First-principles data

Zr5Zn4In in No. 123
functional: r²SCAN
remark: metallic, and in good metals electrons carry most of the heat
bulk over shear modulus: 2.63
longitudinal sound speed: 4.79 km/s
transverse sound speed: 2.41 km/s
mean sound speed: 2.70 km/s
Debye temperature: 301 K
minimum lattice thermal conductivity: 0.75 W/(m K)

Cu3RuF8 in No. 5
functional: r²SCAN
site moments (Ru): 0.70 μB

GaSn2Sb in No. 122
functional: r2SCAN+rVV10
shear modulus: 27.1 GPa
Young's modulus: 68.3 GPa
Poisson ratio: 0.26
density: 5.59 g/cm³
hydrostatic bulk modulus: 47.4 GPa
universal anisotropy index: 0.47

Ca8Ni2Ag in No. 2
functional: r²SCAN
shear modulus: 11.6 GPa
Young's modulus: 30.1 GPa
Poisson ratio: 0.30
density: 2.61 g/cm³
hydrostatic bulk modulus: 24.7 GPa
universal anisotropy index: 1.2

Pd2Ge3 in Pnma
functional: r²SCAN
unscreened plasma energy of free electrons: 3.75 eV
least unscreened plasma energy over polarisations: 1.90 eV
lowest plasmon: 17.39 eV
sunlight absorbed by an opaque piece: 38 %
daylight through a 10 nm film: 17 %
width of hyperbolic range: 0.00 eV

FeP4O11 (iron(II) ultraphosphate) in No. 14
functional: r2SCAN+U shifted to the HSE06 gap
refractive index at long wavelengths: 1.58
electronic permittivity: 2.50
refractive index at 589 nm: 1.59
birefringence at long wavelengths: 0.026
birefringence at 589 nm: 0.027
Abbe number: 67

PuWB3 in No. 11
functional: r²SCAN
states at the Fermi level: 0.41 per eV per atom

Fr3PuF7 in No. 8
functional: r2SCAN+U
sizes of spin moments (with spin-orbit coupling, Pu): 3.37 μB
net spin moment (with spin-orbit coupling): 3.85 μB per formula unit

C4H8AsOPS2 in No. 2
functional: r2SCAN+rVV10
bulk modulus: 15 GPa

MnPdGa2 in No. 123
functional: r²SCAN
bulk modulus: 118 GPa

Hf2Cu3Ga4 in No. 64
functional: r²SCAN
volume: 15.1 Å³/atom

C14H13F3O5 in No. 2
functional: r2SCAN+rVV10
electrons per atom (filled shells, C 2p): 2.6
band centre from the valence band top (filled shells, C 2p): -5.49 eV
electrons per atom (filled shells, H 1s): 0.7
band centre from the valence band top (filled shells, H 1s): -5.66 eV
electrons per atom (filled shells, O 2p): 4.5
band centre from the valence band top (filled shells, O 2p): -4.47 eV

BiPaS4 in No. 10
functional: r2SCAN+rVV10
energy above hull: 38 meV/atom
cohesive energy: 4.81 eV/atom
density: 5.75 g/cm³
formation energy with spin-orbit coupling: -1.138 eV/atom

Na3BaAs2 in No. 71
functional: r2SCAN+rVV10
mean Bader charge (Na): 0.78 e
mean Bader charge (Ba): 1.23 e
mean Bader charge (As): -1.78 e

PtRhTe3 in R-3m
functional: r2SCAN+rVV10
width of hyperbolic range: 0.00 eV
mean interband ε2 from 800 to 2500 nm: 29

Li2AgCaF8 in C2/m
functional: r²SCAN
magnetic moment: 0.00 μB/atom

K5CuPoO2 in No. 123
functional: r2SCAN+rVV10
hole mass (in the ab plane): 4.0 m_e
hole mass (along c): 13 m_e

C4H8N16O2 in No. 2
functional: r2SCAN+rVV10 shifted to the HSE06 gap
refractive index at 589 nm (at 21° from c): 1.58
refractive index at 589 nm (at 56° from b): 2.02
refractive index at 589 nm (at 26° from a): 2.94

Ca5In in No. 12
functional: r²SCAN
formation energy: -0.19 eV/atom

SrPd9Al2 in No. 141
functional: r²SCAN
unscreened plasma energy of free electrons: 4.17 eV
least unscreened plasma energy over polarisations: 3.86 eV
plasmonic quality −ε1/ε2 at 633 nm: 0.08
sunlight absorbed by an opaque piece: 40 %
daylight through a 10 nm film: 25 %
width of hyperbolic range: 0.00 eV

Ca2Ru2Ga in Immm
functional: r²SCAN
permittivity at 633 nm (ε1): 0.31
permittivity at 633 nm (ε2): 19

Na3GdI3Br3 in No. 146
functional: r2SCAN+rVV10
sizes of spin moments (with spin-orbit coupling, Gd): 6.95 μB
net spin moment (with spin-orbit coupling): 6.98 μB per formula unit

Li2MnF6 (lithium hexafluoromanganate(IV)) in No. 164
functional: r2SCAN+U
bulk modulus: 55 GPa

Rb2PtHgH6 in No. 164
functional: r2SCAN+rVV10
nearest neighbours (Pt–H): 1.64 Å
nearest neighbours (Rb–H): 2.88 Å
nearest neighbours (Hg–H): 3.24 Å